Calculated properties

Formula	Symmetry	Case	Functional	Remark	Result
Cs3TlF4	R3m	-	GGA-PBEsol	-	static permittivity 8.9
In3Al2P3Sb2	R3m, #160	+1.5% shear, axes [11-20] and [0001]	GGA-PBEsol	-	lowest optical phonon at the zone centre (negative if imaginary) 28.04 cm⁻¹
BaGa2As2	R-3m	-	PET-OMat-S (machine-learned potential)	-	energy of formation -0.60 eV per atom
LiNi2IO6	R3	-	CAM-B3LYP	without LO-TO splitting	top optical phonon 729 cm⁻¹
Hf2V2C3N	Pmmm, #47	-	GGA-PBEsol	-	density 9.996 g/cm³; mean distance to the nearest neighbour 2.139 Å; lattice constant a 3.131 Å; lattice constant b 4.305 Å; lattice constant c 6.271 Å; mean distance from the V site to its 6 nearest neighbours 2.198 Å
TiNbMoSi6	P2, #3	-	MACE-MPA-0 (machine-learned potential)	-	volume 14.1 Å³ per atom
BaLaPd2Ga2	P-3m1, #164	-	SCAN+rVV10	-	volume 24.5 Å³ per atom
ZrTiTe4	C2/m	-1.2% uniaxial strain along [100]	r2SCAN+D3(BJ)	-	volume 28.7 Å³ per atom